First-principles data

compound  space group  case  method  remark  result
hexagonal MgAu2Ga  P6_3/mmc  -  r2SCAN with spin–orbit coupling + Boltzmann transport  the same calculation in r2SCAN missed its lab check  phonon-limited electrical resistivity along a at 295 K 7.39 μΩ-cm; ρph along the c axis at 295 K 20.7 μΩ-cm; phonon-limited electrical resistivity at 295 K, averaged over directions 9.40 μΩ-cm
CaPd2P2  I4/mmm  -  PBEsol + Boltzmann transport  the same calculation in r2SCAN missed its lab check  phonon-limited electrical resistivity along a at 295 K 26.7 μΩ-cm; ρph along the c axis at 295 K 10.4 μΩ-cm; phonon-limited electrical resistivity at 295 K, averaged over directions 17.5 μΩ-cm
tetragonal tin monophosphide (SnP)  I4mm  -  r2SCAN + Boltzmann transport with electron-phonon scattering  this method missed its lab check  phonon-limited electrical resistivity along a at 295 K 5.99 μΩ-cm; ρph along the c axis at 295 K 47.1 μΩ-cm; phonon-limited electrical resistivity at 295 K from the direction-averaged conductivity 8.45 μΩ-cm; EMFP at 295 K (ρλ product / phonon-limited resistivity) 15.0 nm
alpha-ZrSi  Pnma  axes b < c < a  r2SCAN + Boltzmann transport with electron-phonon scattering  this method missed its lab check  phonon-limited electrical resistivity along a at 295 K 19.6 μΩ-cm; electrical resistivity due to phonon scattering at 295 K, current along b 20.1 μΩ-cm; ρph along the c axis at 295 K 18.7 μΩ-cm; phonon-limited electrical resistivity at 295 K from the direction-averaged conductivity 19.4 μΩ-cm; EMFP at 295 K (ρλ product / phonon-limited resistivity) 15.9 nm
B2 TiFe  -  -  PBEsol + Boltzmann transport with electron-phonon scattering  the same calculation in r2SCAN missed its lab check  resistivity due to electron-phonon scattering at 295 K 7.15 μΩ-cm; EMFP at 295 K (ρλ product / phonon-limited resistivity) 27.1 nm
α-diplatinum silicide  -  -  r2SCAN + Boltzmann transport  this method missed its lab check  phonon-limited electrical resistivity along a at 295 K 4.60 μΩ-cm; ρph along the c axis at 295 K 3.39 μΩ-cm; phonon-limited electrical resistivity at 295 K, averaged over directions 4.11 μΩ-cm
orthorhombic Sc3NiC4  Immm  cell setting with a < b < c  r2SCAN + Boltzmann transport with electron-phonon scattering  this method missed its lab check  phonon-limited electrical resistivity along a at 295 K 21.3 μΩ-cm; electrical resistivity due to phonon scattering at 295 K, current along b 33.6 μΩ-cm; ρph along the c axis at 295 K 90.4 μΩ-cm; phonon-limited electrical resistivity at 295 K from the direction-averaged conductivity 34.2 μΩ-cm; EMFP at 295 K (ρλ product / phonon-limited resistivity) 7.80 nm
B2 LuIr  Pm-3m  -  r2SCAN + Boltzmann transport with electron-phonon scattering  this method missed its lab check; may not be converged  resistivity due to electron-phonon scattering at 295 K 3.42 μΩ-cm; EMFP at 295 K (ρλ product / phonon-limited resistivity) 56.7 nm
orthorhombic ZrAu3  Pmmn  in the setting with a < b  r2SCAN with spin–orbit coupling + Boltzmann transport  the same calculation in r2SCAN missed its lab check  phonon-limited electrical resistivity along a at 295 K 39.7 μΩ-cm; electrical resistivity due to phonon scattering at 295 K, current along b 25.5 μΩ-cm; ρph along the c axis at 295 K 49.9 μΩ-cm; phonon-limited electrical resistivity at 295 K, averaged over directions 35.5 μΩ-cm
L12 LuPt3  -  -  r2SCAN + Boltzmann transport with electron-phonon scattering  this method missed its lab check  resistivity due to electron-phonon scattering at 295 K 15.2 μΩ-cm; EMFP at 295 K (ρλ product / phonon-limited resistivity) 6.81 nm
orthorhombic palladium monosilicide  -  -  r2SCAN + Boltzmann transport  this method missed its lab check  phonon-limited electrical resistivity along a at 295 K 12.2 μΩ-cm; electrical resistivity due to phonon scattering at 295 K, current along b 17.1 μΩ-cm; ρph along the c axis at 295 K 16.2 μΩ-cm; phonon-limited electrical resistivity at 295 K, averaged over directions 14.9 μΩ-cm
ZrCu2Zn  Fm-3m  -  PBEsol + Boltzmann transport with electron-phonon scattering  the same calculation in r2SCAN missed its lab check; the phonons aren't converged  resistivity due to electron-phonon scattering at 295 K 20.4 μΩ-cm; EMFP at 295 K (ρλ product / phonon-limited resistivity) 7.36 nm